DFT results

Q: What does r²SCAN give for GaPd2LaSi (P4/nmm)?
A: The mean Bader atomic volume of lanthanum is 21.1 Å³, the mean Bader atomic volume of palladium is 20.8 Å³, the mean Bader atomic volume of gallium is 16.3 Å³ and the mean Bader atomic volume of silicon is 15.6 Å³.